r2SCAN meta-GGA predicts that tetragonal Ca₂Pd₄CuAs₃ in P-4m2 has a PDOS(E_F) of calcium 3d orbitals per eV per atom of Ca of 0.31, a PDOS(E_F) of palladium 4d orbitals per eV per atom of Pd of 0.41, a PDOS(E_F) of copper 3d orbitals per eV per atom of Cu of 0.13, a PDOS(E_F) of arsenic 4s orbitals per eV per atom of As of 0.040 and a PDOS(E_F) of arsenic 4p orbitals per eV per atom of As of 0.58. HSE06 hybrid DFT predicts that tetragonal Mg₆CoVO₈ in P4/mmm has a calculated E_gap of 2.27 eV. r2SCAN meta-GGA predicts that tetragonal Ba₂Ni₄Ga₃Ge in P-4m2 has an optical reflectivity R at 450 nm of 43 %, an optical reflectivity R at 550 nm of 53 %, an optical reflectivity R at 633 nm of 60 % and an optical reflectivity R at 650 nm of 61 %. r2SCAN meta-GGA gives orthorhombic Sr₂Ag₅In₅ in Pmmm an optical reflectivity R at 450 nm of 61 %, an optical reflectivity R at 550 nm of 67 %, an optical reflectivity R at 633 nm of 63 % and an optical reflectivity R at 650 nm of 62 %.